Simulation summary

r²SCAN gives tetragonal Rb2Po (No. 139) a maximum zone-centre vibrational frequency of the computational cell of 85.08 1/cm.
PET-MAD-S 1.6 (machine-learned potential) gives MgCd3S4 (I-42m) a maximum zone-centre vibrational frequency of the computational cell of 341.4 1/cm.
r²SCAN gives tetragonal AgIn3P2Se2 (No. 115) (remark: without LO-TO splitting) a top zone-centre optical mode of 325 1/cm.
r²SCAN predicts that CaRhAl (P-62m) has an intrinsic resistivity at 300 K of 27.9 micro-ohm cm.
AM05 predicts that MgCd (P4/mmm) (remark: doubtful) has an avg. Fermi velocity vF of 12.37 10⁵ m/s.
WC gives monoclinic CaNi3ZnAl (No. 10) a density of states within about 0.2 eV of the Fermi energy of 0.561 states/eV per atom.
HISS gives tetragonal Ti3Pd5 (No. 123) ((001) in-plane biaxial strain of -1.5%) a density of states within about 0.2 eV of the Fermi energy of 0.391 states/eV per atom, a strain energy per atom of 5.632 meV per atom and a half-trace of the in-plane stress tensor (compression negative) of -4.013 GPa.
HSE predicts that cubic Ba2ScVO6 (No. 225) has an electron band mass of 0.88 m_0.
HSE predicts that rhombohedral Cd3HgS2Se2 (No. 160) ([0001], [11-20] shear strain component = +1.12%) has a mean nearest-neighbour distance of 2.581 angstrom, a shortest bond length from Cd to its first coordination sphere of 2.550 angstrom and a longest Cd–X distance (X = first-shell neighbor) of 2.665 angstrom.
r²SCAN predicts that monoclinic CaYLiS3 (No. 12) has an electron band mass of 0.42 m_0.
optB86b-vdW gives tetragonal TaCoPtZn (No. 119) a density of states within about 0.2 eV of the Fermi energy of 0.448 states/eV per atom and an avg. Fermi velocity vF of 2.317 10⁵ m/s.
PET-MAD-S 1.6 (machine-learned potential) predicts that tetragonal AuZn2Ga (No. 123) (remark: without LO-TO splitting) has a top zone-centre optical mode of 224 1/cm.
DD-r2SCANH gives LiYSSe (R3m) a computed band gap of 2.92 eV.
LDA predicts that Mg2Cd2HgTe5 (R3m) (at 1.5 GPa) has a volume per atom of 31.9 Å^3/atom.
PET-OMat-S (machine-learned potential) gives cubic HfAuCoZn (No. 216) (remark: not the ground state) a Hill-averaged shear modulus GH of 20.76 GPa, a Hill-averaged Young's modulus of 59.39 GPa, a stiffness matrix element C11 of 147.7 GPa, a stiffness matrix element C12 of 138.4 GPa, a stiffness matrix element C44 of 49.17 GPa and a Poisson's ratio (Hill) of 0.430.
GGA-PBEsol gives tetragonal BaSr5Mg2Ag4 (No. 139) a density of states within about 0.4 eV of the Fermi energy of 0.778 states/eV per atom.